First-principles data

Within transition-state theory on optB88-vdW//r2SCAN+rVV10, the reaction O-H* + Hf(MeCp)2Me(OMe) → O-Hf(MeCp)2(OMe)* + CH4 (Hf(MeCp)2Me(OMe) = methoxo(methyl)bis(methylcyclopentadienyl)hafnium) on a-TiO₂ with an OH site density of 4.1 sites/nm² (1.46 nm² slab cell, gas phase at 10 Pa) (remark: r2SCAN+rVV10 missed its lab check on sticking probabilities; one patch of a glass that a learned potential made) is found to have a log10 of the surface reaction rate constant relative to the adsorbed state, k in s⁻¹, T = 250 °C of 9.6.
Within transition-state theory on optB88-vdW//r2SCAN+rVV10, the reaction Ta(NMe2)5 → Ta(NMe2)4* + NMe2* (Ta(NMe2)5 = pentakis(dimethylamido)tantalum) at a full inhibitor layer of aniline (bound by aniline → C6H6N* + ½ H2; 1.9 per nm²) on clean Ru(0001) (1.57 nm² slab cell, gas phase at 10 Pa) (remark: not checked against measurements; with estimated vibrations) is found to have a log10 of the surface reaction rate constant relative to the adsorbed state, k in s⁻¹, T = 250 °C of -9.6.
Within transition-state theory on rev-vdW-DF2//r2SCAN+rVV10, the reaction O-H* + Ru(tmm)(CO)3 → O-Ru(CO)3(tmm·H)* (Ru(tmm)(CO)3 = tricarbonyl(trimethylenemethane)ruthenium) at a full inhibitor layer of CF3COOH (bound by CF3COOH + OH* → C2O2F3* + H2O; 3.4 per nm²) on a-SiO₂ with an OH site density of 4.1 sites/nm² (1.45 nm² slab cell, gas phase at 10 Pa) (remark: not checked against measurements; a higher saddle may lie on the way; from a constrained structure, not a true saddle; one patch of a glass that a learned potential made; the slab has a lower form; with estimated vibrations) is found to have a log10 of the surface reaction rate constant relative to the adsorbed state, k in s⁻¹, T = 250 °C of -6.4.
The reaction Si-H* + Hf(NMe2)4 → Si-Hf(NMe2)3* + HNMe2 (Hf(NMe2)4 = tetrakis(dimethylamido)hafnium) on Si₀.₅Ge₀.₅(100)-2×1 surface with one hydrogen atom bonded to each end of every dimer (1.22 nm² slab cell, gas phase at 10 Pa) was studied in transition-state theory on optB88-vdW//r2SCAN+rVV10 (remark: r2SCAN+rVV10 missed its lab check on sticking probabilities; a lower path may exist; one random arrangement of the alloy; with estimated vibrations), where its log10 of the surface reaction rate constant relative to the adsorbed state, k in s⁻¹, T = 250 °C equals 7.1.
The reaction O-[C3H9Si]* + Hf(OtBu)4 → O-Hf(OtBu)3* + [C3H9Si]OtBu (Hf(OtBu)4 = tetrakis(tert-butoxo)hafnium) at a full inhibitor layer of (dimethylamino)trimethylsilane (bound by SiMe3(NMe2) + H* → SiC3H9* + C2H7N; 2.5 per nm²) on a-HfO₂ with an OH site density of 6.7 sites/nm² (1.19 nm² slab cell, gas phase at 10 Pa) was studied in transition-state theory on ωB97M-V//r2SCAN+rVV10 (remark: not checked against measurements; crowded by its periodic images; one patch of a glass that a learned potential made; with estimated vibrations), where its log10 of the surface reaction rate constant relative to the adsorbed state, k in s⁻¹, T = 250 °C equals -8.5.
Within transition-state theory on optB88-vdW//r2SCAN+rVV10, the reaction O-H* + MoO2Cl2 → O-MoO2Cl* + HCl at a full inhibitor layer of (dimethylamino)trimethylsilane (bound by SiMe3(NMe2) + H* → SiC3H9* + C2H7N; 3.0 per nm²) on hydroxylated m-ZrO₂(1̄11) with 4.5 bridging OH/nm² (1.33 nm² slab cell, gas phase at 10 Pa) (remark: not checked against measurements; from a constrained structure, not a true saddle; the top may be a constrained point on the way into the layer; with estimated vibrations) is found to have a log10 of the surface reaction rate constant relative to the adsorbed state, k in s⁻¹, T = 400 °C of 2.5.
The reaction O-[C3H9Si]* + HfCl4 → O-HfCl3* + [C3H9Si]Cl at a full inhibitor layer of (dimethylamino)trimethylsilane (bound by SiMe3(NMe2) + H* → SiC3H9* + C2H7N; 2.8 per nm²) on native copper oxide modeled as Cu₂O(100) with 5.6 bridging OH nm⁻² (1.43 nm² slab cell, gas phase at 10 Pa) was studied in transition-state theory on rev-vdW-DF2//r2SCAN+rVV10 (remark: not checked against measurements; with estimated vibrations), where its log10 of the surface reaction rate constant relative to the adsorbed state, k in s⁻¹, T = 250 °C equals -10.9.
Within transition-state theory on rev-vdW-DF2//r2SCAN+rVV10, the reaction Mo(NMe2)4 → Mo(NMe2)3* + NMe2* (opening one of the surface's Si-Si bonds; Mo(NMe2)4 = tetrakis(dimethylamido)molybdenum) on H-terminated Si(100)-(2×1), one H per surface dimer atom (1.18 nm² slab cell, gas phase at 10 Pa) (remark: this method missed its lab check on sticking probabilities; a higher saddle may lie on the way; a structure isn't fully relaxed; an electron probably moves on adsorption; an unconfirmed saddle; with estimated vibrations) is found to have a log10 of the surface reaction rate constant relative to the adsorbed state, k in s⁻¹, T = 250 °C of 3.1.